r²SCAN predicts that barium dititanate [C2] has a magnetization M of 0.00 Bohr magnetons per atom.